DFT results

Q: What does DFT-PBE give for Ti2CoCu in P4/mmm ((100) biaxial strain, ε = +1%)?
A: The volume per atom is 14.0 Å3/atom.

Task: estimate the rigid-ion Morse (force field) result for MgZnSn2O6 in R3.
Answer: volume per atom 11.3 Å3/atom

Task: estimate the DFT-PBEsol result for CrVO3 in R3c ((0001) biaxial strain, ε = +0.5%).
Answer: volume per atom 9.4 Å3/atom

Q: What does DFT-PBEsol give for ZrNb4C2N3 in R3m?
A: The volume per atom is 11.0 Å3/atom.

Task: estimate the DFT-PBEsol result for ScInN2 in R-3m (+3% biaxial strain in the (11-20) plane).
Answer: volume per atom 12.4 Å3/atom

Q: What does DFT-PBEsol give for CdHgZn2S4 in P3m1?
A: The volume per atom is 22.0 Å3/atom.

Q: What does MACE-MPA-0 (machine-learned potential) give for orthorhombic Ti3Sn ((010) biaxial strain, ε = +2%)?
A: The volume per atom is 18.1 Å3/atom.

Task: estimate the DFT (LDA) result for NaLiGe2Ta2O10 in C2.
Answer: volume per atom 12.0 Å3/atom